crystal  system  method  remark  lowest eigenvalue of ε(0)  intermediate principal static dielectric constant  largest eigenvalue of the static dielectric tensor
perovskite-type BaTiO3 in which sodium replaces 1 of the barium atoms and niobium replaces 1 of the titanium atoms in 8 formula units  one quasi-random atomic arrangement, lattice vectors frozen at their stress-free values, symmetry R3m, pseudo-cubic axes a, b, c from shortest to longest, one domain at 0 K  PBEsol  the same calculation in r2SCAN+rVV10 missed its lab check; the cell is polar, so this may be a frozen ferroelectric's response  50.5  81.9  81.9
rock-salt MgO with 2 Y on Mg sites and 1 Mg vacancy in a 16-formula-unit supercell  most stable configuration found, fully relaxed, C2 symmetry, pseudocubic a ≤ b ≤ c, clamped single-domain values at 0 K  PBEsol  the same calculation in r2SCAN+rVV10 missed its lab check; r2SCAN+rVV10 misses the rise in permittivity seen in real (Be,Mg)O films  12.2  13.8  15.3
(001)-oriented SrTiO3/LaScO3 perovskite superlattice  1/1 superlattice, fully relaxed, space group Pc, pseudocubic axes with a ≤ b, single domain, 0 K, clamped strain  PBEsol  the same calculation in r2SCAN+rVV10 missed its lab check; the cell is polar, so this may be a frozen ferroelectric's response; omits the quantum motion that keeps real SrTiO3 non-polar  33.8  50.4  52.0
perovskite BaTiO3 with 1 Mg for Ti and 1 O vacancy in 8 formula units  lowest arrangement found, stress-free, space group Cm, pseudocubic axes a ≤ b ≤ c, single domain at 0 K and fixed strain  LDA  the same calculation in r2SCAN+rVV10 missed its lab check; the cell is polar, so this may be a frozen ferroelectric's response  51.1  164  198
rocksalt MgO/BeO (001) superlattice  2 and 1 cation planes in turn, stress-free, space group Cm, pseudocubic axes a ≤ b, single domain at 0 K and fixed strain  r2SCAN+rVV10 with PBEsol's Born charges and ε∞  not checked against measurements; the rock-salt cell is probably only metastable; functionals give different forms of the rock-salt cell; functionals disagree over twofold along one direction; functionals disagree on how polar it is; r2SCAN+rVV10 misses the rise in permittivity seen in real (Be,Mg)O films  7.49  7.73  9.91
perovskite-type SrTiO3 in which sodium replaces 1 of the strontium atoms and niobium replaces 1 of the titanium atoms in 8 formula units  single SQS supercell, relaxed to zero stress, Cm symmetry, pseudocubic lattice with a ≤ b ≤ c, monodomain at 0 K, strain clamped  LDA  the same calculation in r2SCAN+rVV10 missed its lab check; a very soft mode makes the permittivity uncertain along one axis; the cell is polar, so this may be a frozen ferroelectric's response; omits the quantum motion that keeps real SrTiO3 non-polar  114  170  253
C-doped rutile TiO2 (1 C replacing Ti in 16 formula units)  stress-free, space group Cm, the ideal rutile cell's axes a ≤ b, single domain at 0 K and fixed strain  LDA  the same calculation in r2SCAN+rVV10 missed its lab check; functionals disagree over twofold along one direction; the cell is polar, so this may be a frozen ferroelectric's response; undoped rutile TiO2 comes out much too soft  96.7  106  161
perovskite SrZrO3 supercell of 8 formula units with 2 Zr replaced by Nb and 1 Sr removed  most stable configuration found, fully relaxed, P1 symmetry, pseudocubic a ≤ b ≤ c, clamped single-domain values at 0 K  r2SCAN+rVV10 with PBEsol's Born charges and ε∞  this method missed its lab check; the cell is polar, so this may be a frozen ferroelectric's response  45.7  54.7  60.6
rutile TiO2 with 1 In for Ti and 1 Cl for O in 16 formula units  lowest arrangement found, stress-free, space group Cm, the ideal rutile cell's axes a ≤ b, single domain at 0 K and fixed strain  LDA  the same calculation in r2SCAN+rVV10 missed its lab check; the rutile cell can't hold a distortion that may lower it; a very soft mode makes the permittivity uncertain along one axis; the cell is polar, so this may be a frozen ferroelectric's response; undoped rutile TiO2 comes out much too soft  45.8  123  388
perovskite SrZrO3 supercell of 8 formula units with 1 Zr replaced by Mg and another 1 by W  lowest-energy arrangement found, stress-free, space group P-1, pseudocubic axes with a ≤ b ≤ c, single domain at 0 K, clamped strain  r2SCAN+rVV10 with PBEsol's Born charges and ε∞  this method missed its lab check  33.3  41.2  54.2
(Dy + F)-doped rutile TiO2 (16-f.u. cell, 1 Ti replaced with Dy, 1 O replaced with F)  lowest-energy ordering found, stress-free Cm structure, ideal rutile setting with a ≤ b, clamped single-domain response at 0 K  PBEsol  the same calculation in r2SCAN+rVV10 missed its lab check; the rutile cell can't hold a distortion that may lower it; the cell is polar, so this may be a frozen ferroelectric's response; undoped rutile TiO2 comes out much too soft  42.0  297  310
perovskite SrTiO3 with 4 Nd for Sr and 4 Al for Ti in 8 formula units  one quasi-random cell, stress-free, space group Cc, pseudocubic axes a ≤ b ≤ c, single domain at 0 K and fixed strain  PBEsol  the same calculation in r2SCAN+rVV10 missed its lab check; omits the quantum motion that keeps real SrTiO3 non-polar  38.3  42.5  55.9
perovskite BaTiO3 supercell of 8 formula units with 2 Ti replaced by In and 1 O removed  most stable configuration found, fully relaxed, P1 symmetry, pseudocubic a ≤ b ≤ c, clamped single-domain values at 0 K  PBEsol  the same calculation in r2SCAN+rVV10 missed its lab check; the cell is polar, so this may be a frozen ferroelectric's response  27.4  33.9  34.7
RP Ca4Zr3O10  (001) film at +2% biaxial strain, space group Pc, the ideal Ruddlesden-Popper cell's axes a ≤ b, single domain at 0 K and fixed strain  PBEsol  not checked against measurements; the Ruddlesden-Popper cell can't hold tilts that may lower it; the cell is polar, so this may be a frozen ferroelectric's response  22.9  33.9  35.8
Ruddlesden-Popper Sr4Ti3O10 with 2 K for Sr and 2 Ta for Ti in 2 formula units  lowest arrangement found, stress-free, space group C2, the ideal Ruddlesden-Popper cell's axes a ≤ b, single domain at 0 K and fixed strain  PBEsol  the same calculation in r2SCAN+rVV10 missed its lab check; the Ruddlesden-Popper cell can't hold tilts that may lower it; a very soft mode makes the permittivity uncertain along one axis; the cell is polar, so this may be a frozen ferroelectric's response  20.8  196  210
anatase TiO2/SiO2 (001) superlattice  alternating 2 and 1 cation layers, stress-free, SG C2/c, undistorted anatase axes (a ≤ b), single-domain, T = 0 K, clamped lattice  PBEsol  the same calculation in r2SCAN+rVV10 missed its lab check  13.0  19.3  19.6
coherent rutile TiO2/HfO2 multilayer with periodic (101) stacking  1 and 3 cation planes in turn, stress-free, space group Pc, the ideal rutile cell's axes, single domain at 0 K and fixed strain  PBEsol  the same calculation in r2SCAN+rVV10 missed its lab check; the cell is polar, so this may be a frozen ferroelectric's response; undoped rutile TiO2 comes out much too soft  28.3  34.4  36.6
rutile TiO2 with 1 Sr for Ti and 1 O vacancy in 12 formula units  lowest arrangement found, stress-free, space group P1, the ideal rutile cell's axes a ≤ b, single domain at 0 K and fixed strain  PBEsol  the same calculation in r2SCAN+rVV10 missed its lab check; the rutile cell is probably only metastable; the rutile cell is partly reconstructed; the rutile cell can't hold a distortion that may lower it; the cell is polar, so this may be a frozen ferroelectric's response; undoped rutile TiO2 comes out much too soft  58.2  62.0  71.7
rutile TiO2 with 4 V for Ti and 1 Ti vacancy in 16 formula units  lowest arrangement found, stress-free, space group C2, the ideal rutile cell's axes a ≤ b, single domain at 0 K and fixed strain  PBEsol  the same calculation in r2SCAN+rVV10 missed its lab check; a very soft mode makes the permittivity uncertain along one axis; functionals disagree on how polar it is; the cell is polar, so this may be a frozen ferroelectric's response; undoped rutile TiO2 comes out much too soft  171  204  418